Simulation summary

[r²SCAN+U] F6 Fe1 Mn1 (space group P-42_1m): density = 3.66 g/cm³, energy above competing phases = 40 meV/atom
[r²SCAN+rVV10] Na2MnTe2 (space group Ibam): calculated least direct gap = 2.42 eV